Simulation summary

Sr₂Pd₃In in R3̄m
functional: r2SCAN meta-GGA
ε1 at 633 nm: -7.8
imaginary dielectric function ε2(633 nm): 11

Co₆Si₂B in P6̄2m
functional: r2SCAN meta-GGA
mean net atomic charge of Co from Bader analysis: -0.03 e
mean net atomic charge of Si from Bader analysis: 0.26 e
mean net atomic charge of B from Bader analysis: -0.36 e